| crystal | space group | case | theory | remark | result |
|---|---|---|---|---|---|
| potassium gold(III) chloride | P2_1/c | electrons in the conduction band | r2SCAN with spin–orbit coupling | - | maximum PF/τ at 900 K 18 ×10¹⁰ W/(m K² s) |
| Ba2Sr2P2O | I4/mmm | holes | HSE06 with spin–orbit coupling | - | maximum PF/τ at 300 K 6.5 ×10¹⁰ W/(m K² s) |
| Sr$_2$PO$_3$N | Pnma | mobile electrons | r2SCAN with spin–orbit coupling | - | maximum PF/τ at 600 K 10 ×10¹⁰ W/(m K² s); maximum PF/τ at 900 K 19 ×10¹⁰ W/(m K² s) |
| HfSrF$_6$ | P2$_1$/c | mobile holes (h⁺) | r2SCAN with spin–orbit coupling | The holes are so heavy that they may hop rather than move in bands, which the calculation assumes | maximum PF/τ at 600 K 1.5 ×10¹⁰ W/(m K² s); maximum PF/τ at 900 K 2.0 ×10¹⁰ W/(m K² s) |
| AuK$_5$P$_2$ | P6$_3$/mmc | mobile electrons | HSE06 with spin–orbit coupling | - | maximum PF/τ at 300 K 2.4 ×10¹⁰ W/(m K² s); maximum PF/τ at 600 K 6.5 ×10¹⁰ W/(m K² s); maximum PF/τ at 900 K 13 ×10¹⁰ W/(m K² s) |
| Zn$_4$CdS$_5$ | P3m1 | mobile electrons | r2SCAN with spin–orbit coupling | - | maximum PF/τ at 300 K 1.6 ×10¹⁰ W/(m K² s); maximum PF/τ at 600 K 3.2 ×10¹⁰ W/(m K² s); maximum PF/τ at 900 K 4.7 ×10¹⁰ W/(m K² s) |
| As$_2$Se$_3$ | P$\bar{1}$ | mobile electrons | r2SCAN with spin–orbit coupling | - | maximum PF/τ at 600 K 19 ×10¹⁰ W/(m K² s); maximum PF/τ at 900 K 25 ×10¹⁰ W/(m K² s) |
| Pb$_2$Mg$_2$Ba | P4/nmm | mobile electrons | HSE06 with spin–orbit coupling | - | maximum PF/τ at 600 K 30 ×10¹⁰ W/(m K² s) |
| ThB$_2$O$_5$ | C2/c | mobile holes (h⁺) | HSE06 with spin–orbit coupling | - | maximum PF/τ at 600 K 50 ×10¹⁰ W/(m K² s); maximum PF/τ at 900 K 61 ×10¹⁰ W/(m K² s) |
| SnGeTe2 | Pnma | holes | r2SCAN with spin–orbit coupling | The undoped crystal's own electrons and holes change the coefficient by 10 μV/K or more up to 10¹⁸ per cm³ at 300 K, up to 10¹⁹ at 600 K and up to 10²⁰ at 900 K, and the second set's often at heavier doping and lower temperature too. Those values, of which some even have their sign reversed, hang on the gap, and on giving electrons and holes the same relaxation time. r2SCAN usually makes a gap too narrow. HSE06 gives these bands a gap of 0.47 eV | maximum PF/τ at 300 K 8.0 ×10¹⁰ W/(m K² s); maximum PF/τ at 600 K 17 ×10¹⁰ W/(m K² s); maximum PF/τ at 900 K 24 ×10¹⁰ W/(m K² s) |
| Sr2YNbO6 | P21/c | holes | r2SCAN with spin–orbit coupling | The holes are so heavy that they may hop rather than move in bands, which the calculation assumes | maximum PF/τ at 900 K 27 ×10¹⁰ W/(m K² s) |
| Sn3As2Te2S4 | R-3m | holes | r2SCAN with spin–orbit coupling | The undoped crystal's own electrons and holes change the coefficient by 10 μV/K or more up to 10¹⁸ per cm³ at 300 K, up to 10¹⁹ at 600 K and up to 10²⁰ at 900 K, and the second set's often at heavier doping and lower temperature too. Those values hang on the gap, and on giving electrons and holes the same relaxation time. r2SCAN usually makes a gap too narrow. HSE06 gives these bands a gap of 0.18 eV | maximum PF/τ at 300 K 16 ×10¹⁰ W/(m K² s); maximum PF/τ at 600 K 42 ×10¹⁰ W/(m K² s); maximum PF/τ at 900 K 57 ×10¹⁰ W/(m K² s) |